LAK on r²SCAN geometries run on InGaZnO4 in the amorphous phase, Zn atom (with a share of the trapped electrons; neighbours O at 1.99, 2.02 and 2.03 Å; nearest metal In at 2.55 Å; 5.51 Å from the defect) at interstitial H (charge -1; as a hydroxyl; nearest metals Zn at 2.5 Å, Ga at 2.6 Å, Ga at 2.6 Å, Zn at 2.7 Å and In at 3.0 Å) (remark: such values missed their lab check; a learned potential made the glass; it may ionize in a larger cell; metals trap two of the electrons, and in HSE06 such forms are almost never as stable as charge +1; includes a lasting rearrangement of the glass) finished: C_Q (e²qQ/h) of ⁶⁷Zn = -13.1 MHz, electric field gradient asymmetry parameter = 0.35